Simulation summary

At the DFT-r2SCAN level, a Ga atom (with a share of the trapped electrons; neighbours O at 1.85, 2.00 and 2.00 Å; nearest metal Ga at 2.47 Å; 1.76 Å from the defect) at an O vacancy with one H 3.5 Å away (charge -1; as H on metal; the missing O was bonded to 2 Ga and 1 Zn; the metals nearest to the vacant site are Ga at 1.3 Å, Ga at 1.8 Å, Zn at 2.1 Å, Ga at 3.2 Å and Ga at 3.5 Å) in amorphous gallium-zinc oxide (2:1 Ga:Zn) (remark: a learned potential made the glass; metals trap two of the electrons) shows a gain ΔN$_{s}$ in sphere-integrated s-state occupation, referenced to the same atom in the defect-free system of 0.13.
According to DFT-r2SCAN, a Zn atom (with a share of the trapped electrons; neighbours O at 1.94, 2.07 and 2.16 Å; nearest metal Zn at 2.45 Å; 4.13 Å from the defect) at interstitial H (charge -1; as a hydroxyl; nearest metals Zn at 2.5 Å, Zn at 2.6 Å, Zn at 2.7 Å, Zn at 2.8 Å and Zn at 2.9 Å) in amorphous Ga-Zn oxide (Ga:Zn = 1:5) (remark: a learned potential made the glass; metals trap two of the electrons, and in HSE06 such forms are almost never as stable as charge +1; includes a lasting rearrangement of the glass) has a gain ΔN$_{s}$ in sphere-integrated s-state occupation, referenced to the same atom in the defect-free system of 0.07.
At the DFT-r2SCAN level, a Ga atom (with a share of the trapped electrons; neighbours O at 1.83, 1.87 and 1.97 Å; nearest metal Ga at 2.52 Å; 1.8 Å from the defect) at an O vacancy (charge 0; the missing O was bonded to 3 Ga; nearest metals Ga at 1.4 Å, Ga at 1.8 Å, Ga at 2.2 Å, Ga at 2.8 Å and Ga at 3.0 Å) in amorphous Ga$_{2}$O$_{3}$ (remark: a learned potential made the glass) shows a gain ΔN$_{s}$ in sphere-integrated s-state occupation, referenced to the same atom in the defect-free system of 0.09.
According to DFT-r2SCAN, an In atom (with a share of the trapped electrons; neighbours O at 2.06, 2.10, 2.24 and 2.32 Å; nearest metal In at 2.66 Å; 5.21 Å from the defect) at interstitial H (charge -1; as a hydroxyl; nearest metals In at 2.5 Å, In at 2.5 Å, In at 2.8 Å, In at 3.0 Å and In at 3.3 Å) in amorphous indium-gallium oxide (3:1 In:Ga) (remark: a learned potential made the glass; it may ionize in a larger cell; metals trap two of the electrons, and in HSE06 such forms are almost never as stable as charge +1; includes a lasting rearrangement of the glass) has a gain ΔN$_{s}$ in sphere-integrated s-state occupation, referenced to the same atom in the defect-free system of 0.10.
At the DFT-r2SCAN level, a Zn atom (with a share of the trapped electrons; neighbours O at 1.89, 2.02 and 2.09 Å; nearest metal In at 2.63 Å; 2.06 Å from the defect) at an O vacancy with one H 2.0 Å away (charge -1; as H on metal; the missing O was bonded to 1 In and 3 Zn; the metals nearest to the vacant site are In at 1.6 Å, Zn at 1.9 Å, Zn at 2.1 Å, Zn at 2.6 Å and Zn at 3.3 Å) in amorphous indium-zinc oxide (1:1 In:Zn) (remark: a learned potential made the glass; it may ionize in a larger cell; metals trap two of the electrons, and in HSE06 such forms are almost never as stable as charge +1) shows a gain ΔN$_{s}$ in sphere-integrated s-state occupation, referenced to the same atom in the defect-free system of 0.07.
According to DFT-r2SCAN, an In atom (with a share of the trapped electrons; neighbours O at 2.08, 2.18 and 2.32 Å; H at 2.19 Å; nearest metal In at 2.90 Å; 1.64 Å from the defect) at an O vacancy holding one H (charge -1; as H on metal; the missing O was bonded to 4 In; nearest metals In at 1.6 Å, In at 2.0 Å, In at 2.3 Å, In at 2.7 Å and In at 3.8 Å) in amorphous In-Ga-Zn oxide (In:Ga:Zn = 4:1:1) (remark: a learned potential made the glass; it may ionize in a larger cell; metals trap two of the electrons, and in HSE06 such forms are almost never as stable as charge +1) has a gain ΔN$_{s}$ in sphere-integrated s-state occupation, referenced to the same atom in the defect-free system of 0.15.
At the DFT-r2SCAN level, a Ga atom (with a share of the trapped electrons; neighbours O at 1.84, 1.97 and 2.02 Å; nearest metal Zn at 2.58 Å; 1.48 Å from the defect) at an O vacancy with one H 2.3 Å away (charge -1; as H on metal; the missing O was bonded to 1 In and 2 Ga; the metals nearest to the vacant site are Ga at 1.5 Å, Zn at 1.6 Å, Zn at 2.3 Å, Ga at 2.5 Å and Ga at 3.0 Å) in amorphous InGaZnO4 (remark: a learned potential made the glass; metals trap two of the electrons, and in HSE06 such forms are almost never as stable as charge +1) shows a gain ΔN$_{s}$ in sphere-integrated s-state occupation, referenced to the same atom in the defect-free system of 0.13.
At the DFT-r2SCAN level, an In atom (with a share of the trapped electrons; neighbours O at 2.14, 2.18, 2.19 and 2.24 Å; nearest metal In at 3.04 Å; 4.88 Å from the defect) at interstitial H (charge -1; as a hydroxyl; nearest metals In at 2.3 Å, In at 2.7 Å, In at 2.7 Å, In at 2.8 Å and In at 3.1 Å) in amorphous In$_{2}$O$_{3}$ (remark: a learned potential made the glass; it may ionize in a larger cell; metals trap two of the electrons, and in HSE06 such forms are almost never as stable as charge +1; includes a lasting rearrangement of the glass) shows a gain ΔN$_{s}$ in sphere-integrated s-state occupation, referenced to the same atom in the defect-free system of 0.10.
At the DFT-r2SCAN level, an In atom (with a share of the trapped electrons; neighbours O at 2.16, 2.16, 2.26 and 2.54 Å; nearest metal Ga at 2.67 Å; 1.78 Å from the defect) at an O vacancy holding one H (charge -1; as H on metal; the missing O was bonded to 1 In and 2 Ga; nearest metals In at 1.8 Å, Ga at 1.8 Å, Ga at 2.4 Å, Zn at 2.8 Å and In at 2.9 Å) in amorphous In-Ga-Zn oxide (In:Ga:Zn = 2:3:1) (remark: a learned potential made the glass; metals trap two of the electrons, and in HSE06 such forms are almost never as stable as charge +1) shows a gain ΔN$_{s}$ in sphere-integrated s-state occupation, referenced to the same atom in the defect-free system of 0.15.
According to DFT-r2SCAN, a Zn atom (with a share of the trapped electrons; neighbours O at 1.92, 2.02 and 2.05 Å; nearest metal In at 2.55 Å; 6.4 Å from the defect) at an O vacancy holding one H (charge -1; as H on metal; the missing O was bonded to 3 In and 1 Zn; nearest metals In at 2.0 Å, Zn at 2.4 Å, In at 2.4 Å, In at 2.5 Å and Zn at 2.9 Å) in amorphous phase of In-Ga-Zn-O with 2:1:3 cation stoichiometry (remark: a learned potential made the glass; metals trap two of the electrons, and in HSE06 such forms are almost never as stable as charge +1; includes a lasting rearrangement of the glass) has a gain ΔN$_{s}$ in sphere-integrated s-state occupation, referenced to the same atom in the defect-free system of 0.06.
According to DFT-r2SCAN, a Ga atom (with a share of the trapped electrons; neighbours O at 1.88, 1.88, 2.08 and 2.14 Å; nearest metal In at 2.71 Å; 1.79 Å from the defect) at an O vacancy with one H 2.3 Å away (charge -1; as H on metal; the missing O was bonded to 3 In and 1 Ga; the metals nearest to the vacant site are Ga at 1.8 Å, In at 2.1 Å, In at 2.3 Å, In at 2.7 Å and Zn at 3.0 Å) in amorphous phase of In-Ga-Zn-O with 3:1:2 cation stoichiometry (remark: a learned potential made the glass; the structure isn't a minimum in HSE06; it may ionize in a larger cell; metals trap two of the electrons, and in HSE06 such forms are almost never as stable as charge +1) has a gain ΔN$_{s}$ in sphere-integrated s-state occupation, referenced to the same atom in the defect-free system of 0.08.
According to DFT-r2SCAN, an In atom (with a share of the trapped electrons; neighbours O at 2.17, 2.18, 2.18 and 2.33 Å; nearest metal Ga at 2.68 Å; 1.81 Å from the defect) at an O vacancy (charge 0; the missing O was bonded to 1 In, 2 Ga and 1 Zn; nearest metals Ga at 1.8 Å, In at 1.8 Å, Zn at 2.5 Å, Ga at 2.5 Å and Ga at 3.5 Å) in amorphous phase of In-Ga-Zn-O with 3:2:1 cation stoichiometry (remark: a learned potential made the glass) has a gain ΔN$_{s}$ in sphere-integrated s-state occupation, referenced to the same atom in the defect-free system of 0.12.
At the DFT-r2SCAN level, an In atom (with a share of the trapped electrons; neighbours O at 2.16, 2.16 and 2.17 Å; nearest metal Zn at 2.63 Å; 4.05 Å from the defect) at an O vacancy holding one H (charge -1; as H on metal; the missing O was bonded to 1 In, 1 Ga and 1 Zn; nearest metals Ga at 1.7 Å, In at 2.0 Å, Zn at 2.2 Å, Ga at 3.2 Å and Ga at 3.7 Å) in amorphous phase of In-Ga-Zn-O with 1:4:1 cation stoichiometry (remark: a learned potential made the glass; metals trap two of the electrons, and in HSE06 such forms are almost never as stable as charge +1) shows a gain ΔN$_{s}$ in sphere-integrated s-state occupation, referenced to the same atom in the defect-free system of 0.26.
According to DFT-r2SCAN, an In atom (with a share of the trapped electrons; neighbours O at 2.16, 2.17, 2.25, 2.30 and 2.39 Å; nearest metal In at 2.89 Å; 4.62 Å from the defect) at interstitial H (charge -1; as a hydroxyl; nearest metals Ga at 2.5 Å, In at 2.7 Å, In at 2.9 Å, In at 2.9 Å and In at 2.9 Å) in amorphous In-Ga-Zn oxide (In:Ga:Zn = 10:1:1) (remark: a learned potential made the glass; metals trap two of the electrons, and in HSE06 such forms are almost never as stable as charge +1) has a gain ΔN$_{s}$ in sphere-integrated s-state occupation, referenced to the same atom in the defect-free system of 0.07.
At the DFT-r2SCAN level, a Ga atom (with a share of the trapped electrons; neighbours O at 1.89 and 1.96 Å; H at 1.64 Å; nearest metal Ga at 2.49 Å; 1.23 Å from the defect) at an O vacancy holding one H (charge -1; as H on metal; the missing O was bonded to 2 Ga and 1 Zn; nearest metals Ga at 1.2 Å, Ga at 1.8 Å, Zn at 2.1 Å, Ga at 3.4 Å and Ga at 3.7 Å) in amorphous gallium-zinc oxide (1:1 Ga:Zn) (remark: a learned potential made the glass; metals trap two of the electrons) shows a gain ΔN$_{s}$ in sphere-integrated s-state occupation, referenced to the same atom in the defect-free system of 0.11.
According to DFT-r2SCAN, a Ga atom (with a share of the trapped electrons; neighbours O at 1.85, 1.90 and 1.92 Å; nearest metal Zn at 2.57 Å; 1.43 Å from the defect) at an O vacancy (charge 0; the missing O was bonded to 1 Ga and 3 Zn; nearest metals Ga at 1.4 Å, Zn at 1.7 Å, Zn at 1.7 Å, Zn at 2.3 Å and Zn at 3.3 Å) in amorphous phase of In-Ga-Zn-O with 1:1:2 cation stoichiometry (remark: a learned potential made the glass) has a gain ΔN$_{s}$ in sphere-integrated s-state occupation, referenced to the same atom in the defect-free system of 0.07.
At the DFT-r2SCAN level, a Ga atom (with a share of the trapped electrons; neighbours O at 1.90, 1.91 and 1.94 Å; nearest metal Zn at 2.44 Å; 2.34 Å from the defect) at interstitial H (charge -1; as a hydroxyl; nearest metals Ga at 2.3 Å, Ga at 2.5 Å, Ga at 2.5 Å, Zn at 3.0 Å and Zn at 3.5 Å) in amorphous gallium-zinc oxide (1:2 Ga:Zn) (remark: a learned potential made the glass; metals trap two of the electrons, and in HSE06 such forms are almost never as stable as charge +1) shows a gain ΔN$_{s}$ in sphere-integrated s-state occupation, referenced to the same atom in the defect-free system of 0.13.
According to DFT-r2SCAN, an In atom (with a share of the trapped electrons; neighbours O at 2.17, 2.24, 2.31, 2.40 and 2.61 Å; nearest metal Zn at 2.62 Å; 2.95 Å from the defect) at interstitial H (charge -1; as a hydroxyl; nearest metals Zn at 2.4 Å, Ga at 2.4 Å, In at 2.7 Å, Zn at 2.8 Å and Zn at 2.8 Å) in amorphous phase of In-Ga-Zn-O with 1:3:2 cation stoichiometry (remark: a learned potential made the glass; metals trap two of the electrons, and in HSE06 such forms are almost never as stable as charge +1) has a gain ΔN$_{s}$ in sphere-integrated s-state occupation, referenced to the same atom in the defect-free system of 0.17.
According to DFT-r2SCAN, an In atom (with a share of the trapped electrons; neighbours O at 2.14, 2.21, 2.25, 2.35 and 2.48 Å; nearest metal In at 2.84 Å; 2.5 Å from the defect) at interstitial H (charge -1; as a hydroxyl; nearest metals In at 2.5 Å, In at 2.5 Å, Zn at 2.5 Å, In at 2.6 Å and In at 2.7 Å) in amorphous phase of In-Ga-Zn-O with 5:1:3 cation stoichiometry (remark: a learned potential made the glass; it may ionize in a larger cell; metals trap two of the electrons, and in HSE06 such forms are almost never as stable as charge +1; includes a lasting rearrangement of the glass) has a gain ΔN$_{s}$ in sphere-integrated s-state occupation, referenced to the same atom in the defect-free system of 0.10.
At the DFT-r2SCAN level, a Zn atom (with a share of the trapped electrons; neighbours O at 1.99, 2.05 and 2.05 Å; nearest metal Zn at 2.51 Å; 4.37 Å from the defect) at interstitial H (charge -1; as a hydroxyl; nearest metals Zn at 2.5 Å, Ga at 2.5 Å, Zn at 2.5 Å, Ga at 2.7 Å and Zn at 3.0 Å) in amorphous phase of In-Ga-Zn-O with 1:3:6 cation stoichiometry (remark: a learned potential made the glass; metals trap two of the electrons, and in HSE06 such forms are almost never as stable as charge +1; includes a lasting rearrangement of the glass) shows a gain ΔN$_{s}$ in sphere-integrated s-state occupation, referenced to the same atom in the defect-free system of 0.06.
According to DFT-r2SCAN, a Zn atom (with a share of the trapped electrons; neighbours O at 1.97, 2.03 and 2.06 Å; nearest metal In at 2.64 Å; 1.96 Å from the defect) at an O vacancy with one H 4.2 Å away (charge -1; as H on metal; the missing O was bonded to 2 In and 2 Zn; the metals nearest to the vacant site are In at 1.6 Å, Zn at 2.0 Å, Zn at 2.5 Å, In at 3.1 Å and Zn at 3.3 Å) in amorphous indium-zinc oxide (1:2 In:Zn) (remark: a learned potential made the glass; it may ionize in a larger cell; metals trap two of the electrons, and in HSE06 such forms are almost never as stable as charge +1) has a gain ΔN$_{s}$ in sphere-integrated s-state occupation, referenced to the same atom in the defect-free system of 0.07.